Simulation summary

Compound; Case; Method; Remark; Result
antiparallel bilayer of PtSe2 on HfSe2 midway between AbC AcB and AbC BaC stacking; sites labeled bottom to top, uppercase for anions and lowercase for cations, strained to the same lattice parameter; r²SCAN+rVV10; not checked against measurements; "ΔE vs. AbC AcB stacking 23.30 meV per unit cell; spacing of the atomic planes bounding the van der Waals gap 3.245 Å; electrostatic potential step Δφ across the slab (vacuum above minus below) -53.4 mV"
stack of two oppositely oriented ZrSe2 monolayers in the AbC CbA arrangement; stacking notation starts at the bottom, capitals mark anions; DFT-LDA; "not checked against measurements; rough, as the gap is nearly or fully closed"; "ΔE vs. AbC AcB stacking 58.61 meV per unit cell; spacing of the atomic planes bounding the van der Waals gap 3.422 Å"
stack of two oppositely oriented PtSe2 monolayers in the AbC CbA arrangement; stacking notation starts at the bottom, capitals mark anions; optB86b-vdW; "not checked against measurements; sensitive to the choice of valence shells"; "ΔE vs. AbC AcB stacking 129.18 meV per unit cell; spacing of the atomic planes bounding the van der Waals gap 3.741 Å"
antiparallel bilayer SnSe2 halfway between the AbC AcB and AbC BaC stackings; ε_biaxial = +4%, registry given bottom first, anions in caps; rev-vdW-DF2; "not checked against measurements; sensitive to the choice of valence shells"; "ΔE vs. AbC AcB stacking 38.10 meV per unit cell; spacing of the atomic planes bounding the van der Waals gap 2.861 Å"
antiparallel bilayer of SnSe2 on ZrSe2 in AbC CbA stacking; sites labeled bottom to top, uppercase for anions and lowercase for cations, strained to the same lattice parameter; DFT-LDA; not checked against measurements; "ΔE vs. AbC AcB stacking 82.56 meV per unit cell; spacing of the atomic planes bounding the van der Waals gap 3.492 Å; electrostatic potential step Δφ across the slab (vacuum above minus below) 114.2 mV"
antiparallel bilayer of HfSe2 on ZrSe2 with its upper layer shifted 5/12 of the cell's long diagonal from AbC CbA stacking; sites lettered from the bottom, anions in capitals, strained to a common lattice, AbC AcB is at 1/3; r²SCAN+rVV10; not checked against measurements; "ΔE vs. AbC AcB stacking 7.74 meV per unit cell; spacing of the atomic planes bounding the van der Waals gap 3.224 Å; electrostatic potential step Δφ across the slab (vacuum above minus below) 70.9 mV"
an antiparallel bilayer of HfSe2 in AbC CbA stacking; at +4% biaxial strain, sites lettered from the bottom, anions in capitals; HSE06-D3(BJ) on r²SCAN+rVV10 geometries; "not checked against measurements; sensitive to the layer spacing, which this method didn't relax"; ΔE vs. AbC AcB stacking 117.71 meV per unit cell
an antiparallel bilayer of SnSe2 on HfSe2 in AbC BaC stacking; sites lettered from the bottom, anions in capitals, strained to a common lattice; r²SCAN+rVV10; not checked against measurements; "ΔE vs. AbC AcB stacking 9.29 meV per unit cell; spacing of the atomic planes bounding the van der Waals gap 3.219 Å; electrostatic potential step Δφ across the slab (vacuum above minus below) -55.1 mV; rigid-layer shear (C) mode frequency 11.5 cm⁻¹; LB mode frequency (rigid-layer approximation) 26.2 cm⁻¹; electron transfer from the bottom layer to the top layer 1.85 ×10¹² cm⁻²"
stack of two oppositely oriented HfS2 monolayers in the AbC CbA arrangement; stacking notation starts at the bottom, capitals mark anions; DFT-LDA; not checked against measurements; "ΔE vs. AbC AcB stacking 47.51 meV per unit cell; spacing of the atomic planes bounding the van der Waals gap 3.366 Å"
stack of two oppositely oriented PtS2 monolayers in the AbC CbA arrangement; ε_biaxial = -2%, registry given bottom first, anions in caps; HSE06-D3(BJ) on r²SCAN+rVV10 geometries; "not checked against measurements; sensitive to the layer spacing, which this method didn't relax"; ΔE vs. AbC AcB stacking 152.67 meV per unit cell
an antiparallel bilayer of PtSe2 on ZrS2 in AbC CbA stacking; sites lettered from the bottom, anions in capitals, strained to a common lattice; rev-vdW-DF2; "not checked against measurements; sensitive to the choice of valence shells"; "ΔE vs. AbC AcB stacking 76.11 meV per unit cell; spacing of the atomic planes bounding the van der Waals gap 3.548 Å"
antiparallel bilayer of SnS2 on ZrS2 midway between AbC AcB and AbC BaC stacking; sites labeled bottom to top, uppercase for anions and lowercase for cations, strained to the same lattice parameter; HSE06-D3(BJ) on r²SCAN+rVV10 geometries; "not checked against measurements; sensitive to the layer spacing, which this method didn't relax"; ΔE vs. AbC AcB stacking 28.89 meV per unit cell